At the ωB97X-D3(BJ) level, the transition state of the gas-phase protolysis TaH3Cp2 + PH3 → TaH3(PH2)Cp + CpH (singlet path) shows an abs(ν_imag) of 876 cm^-1 and a net Hirshfeld charge on the first reactant moiety of 0.04 e.
According to HSE06 hybrid DFT, Y incorporated on the Ge sublattice in rutile germania (charge 0, spin 1/2, about Cs symmetry, nucleus: Ge with 6 O at 1.83 to 1.96 Å, 1.96 Å from the atom with the most spin) (remark: the isotropic part lacks core polarization) has a ⁷³Ge hyperfine principal value A1 (ordered by increasing magnitude) of 6.31 MHz, a ⁷³Ge principal hyperfine coupling constant of intermediate magnitude of 6.53 MHz and a ⁷³Ge principal hyperfine coupling constant (largest in magnitude) of 6.93 MHz.
According to r2SCAN meta-GGA, an O atom (bonded to 1 In and 2 Ga; 2.50 Å from the defect) at interstitial H (charge -1; as H on metal; nearest metals Ga at 1.6 Å, Ga at 2.2 Å, Ga at 2.6 Å, In at 2.8 Å and Ga at 3.1 Å) in amorphous InGaO_x (In/Ga = 1/2) (remark: not checked against measurements; a learned potential made the glass; usually not the lowest form at this charge; without the cell's charged background, about 0.2 eV higher per unit of positive charge; with the core hole its sign may differ) has an O 1s XPS binding energy shift (initial-state approximation) referenced to the mean of all O sites in the defect-free film of -0.24 eV and an initial-state contribution to the O 1s binding energy shift, referenced to the same atom with no defect present of -0.12 eV.
According to r2SCAN on HSE06 geometries, the complex formed by a N-on-B antisite defect and Al incorporated on the B sublattice in hexagonal boron nitride (at the measured lattice, charge +1, spin 1/2, about C1 symmetry, nucleus: Al with 4 N at 1.74 to 2.04 Å, part of the defect, 2.75 Å from the atom with the most spin) (remark: the sign means little, as η is near 1) has a quadrupole coupling constant CQ(²⁷Al) of 12.8 MHz.